DFT results

Calculations on Ga3AlSb4 [P-43m] with r2SCAN+rVV10 with HSE06 band edges yield a p-type pinning level above the valence band edge of -0.74 eV and an n-type Fermi-level limit below the conduction band edge of -0.12 eV.
With r2SCAN+U, we obtain for a (11-2)-oriented surface of MgCr₃O₉ [Cc] (O termination above O, a half-occupied layer of O and CrO, from the bulk band edges) an ionization energy of 7.34 eV.
Calculations on SnSbSe₃ [R3m] with r2SCAN+rVV10 yield a ΔHf of -0.32 eV/atom.
Calculations on a missing aluminum atom (v_Al) in Ga₄AlSb₅ [R3m] with HSE (remark: further charges may be stable) yield a (2−/3−) CTL above the VBM of 0.76 eV and a (2−/3−) CTL below the CBM of 0.20 eV.